Q: What does r2SCAN on HSE06 geometries give for a substitutional Ag impurity at the Al site in α-Al2O3 (charge 0, spin 1, about C3 symmetry, nucleus: Al with 6 O at 1.82 to 1.99 Å, 3.25 Å from the atom with the most spin, mean of 3 alike) (remark: the isotropic part lacks core polarization)?
A: The isotropic ²⁷Al hyperfine coupling a is -2.82 MHz and the axial ²⁷Al hyperfine coupling b (A∥ = a + 2b) is 0.37 MHz.

Q: What does DD-PBE0 on HSE06 geometries give for Ga on Al's site next to a vacancy of N in wurtzite AlN in P63mc (charge -2, spin 1/2, about Cs symmetry, nucleus: Al with 4 N at 1.88 to 1.91 Å, 3.32 Å from the atom with the most spin, mean of 2 alike) (remark: the isotropic part lacks core polarization)?
A: The isotropic ²⁷Al hyperfine coupling a is 15.6 MHz and the axial ²⁷Al hyperfine coupling b (A∥ = a + 2b) is 1.05 MHz.